Formula & Symmetry & System & Functional & Remark & Result \\
\hline
NbMoPd & P4/nmm & +1% biaxial strain in the (001) plane & DFT-HSE06 & without LO-TO splitting & highest Γ-point phonon frequency 278 cm⁻¹ \\
Y2SbTe & P4/mmm & - & DFT-HSE06 & - & average volume per atom 29.2 Å3/atom \\
Fe6Co2NiSi3 & Imm2 & - & HSE12 & - & average volume per atom 11.5 Å3/atom \\
LiPd2Cu9 & P-3m1 & - & OFR2 & - & DOS within ~0.4 eV of EF 0.317 states/eV per atom \\
In4NSbAs2 & Pmm2 & - & DFT-r2SCAN & - & formation energy -0.15 eV atom⁻¹ \\
VPt & P4/mmm & under biaxial strain of -1% in the (001) plane & LDA (VWN) & - & DOS within ~0.2 eV of EF 0.697 states/eV per atom; average Fermi velocity 4.675 10⁵ m/s \\
Rb2P3N3 & Fmmm & - & OFR2 & - & CBM effective mass 0.27 m_0 \\
NaLiMg2B2N4 & C222 & - & BLYP & - & K0 72 GPa \\
Al4P2AsSb & Pmm2 & at 1.5 GPa & DFT-PBEsol & - & average volume per atom 22.6 Å3/atom \\
1T-NbSe2 & - & shear strain of +1.8% between the [11-20] and [0001] directions & rVV10 & - & ⟨dNN⟩ 2.639 Å; min. Se–1NN distance 2.639 Å; d_max from Se to its first coordination shell 2.642 Å \\
FeAl & Pm-3m & - & PBEsol+SOC & - & total magnetic moment per atom 0.35 μ_B/atom \\
Rb2CaCl2I2 & I4/mmm & - & DFT-HSE06 & - & calculated E_gap 5.19 eV \\
Ba4SnGeSeS7 & P1 & - & MACE-MPA-0+D3(BJ) (machine-learned potential) & - & modulus of rigidity (Hill average) 13.57 GPa; Hill-averaged Young's modulus 35.77 GPa; maximum zone-centre phonon frequency ω_max of the modelled cell 369.4 cm⁻¹; ΔE_mix vs. P1 Ba4Sn2SeS7 and P1 Ba4Ge2SeS7 5.166 meV per atom; ν (Hill average) 0.318; vL (polycrystal) 3.426 km s⁻¹ \\
CoCuGa2 & I-4m2 & - & RPA@r²SCAN & - & formation energy -0.12 eV atom⁻¹ \\
Ta2NbAsP2 & Amm2 & - & DFT-r2SCAN & - & minimum optical phonon frequency ω_min at the Γ point (imaginary modes negative) 132.8 cm⁻¹ \\
LuScN2 & C2/m & - & DFT-r2SCAN & - & ⟨dNN⟩ (Lu site, 6-fold coordination) 2.325 Å \\